Relaxed structures from a DFT study of a free-standing 0.79 nm thick (0001) film of Co (P63/mmc); 4 atomic layers, with 9.6 O atoms/nm² adsorbed in an ordered layer on the top face

They can include metastable forms, forms that only their symmetry keeps from distorting, and reference structures, such as a clean host or a free molecule. Many lattices were held, and may come from another functional.

A film (8 Co and 1 O atoms, net moment 12.4 μB), relaxed in PBEsol:
9
Lattice="3.681 2.1252 0 -1.227 2.1252 0 0 0 20.9" pbc="T T F"
Co 0.012 1.421 7.492
Co 1.236 3.545 7.496
Co 0.011 2.837 9.419
Co 2.463 2.836 9.418
Co 0.025 1.429 11.442
Co 1.256 3.556 11.434
Co -0.013 2.823 13.378
Co 2.513 2.865 13.449
O 1.224 3.537 14.503

A film (8 Co and 1 O atoms, net moment 12.2 μB), relaxed in PBEsol:
9
Lattice="3.681 2.1252 0 -1.227 2.1252 0 0 0 20.9" pbc="T T F"
Co 0.143 1.498 7.563
Co 1.367 3.621 7.568
Co 0.14 2.912 9.495
Co 2.599 2.915 9.491
Co 0.15 1.501 11.509
Co 1.381 3.629 11.477
Co 0.191 2.942 13.456
Co 2.565 2.896 13.522
O -1.038 2.232 14.574
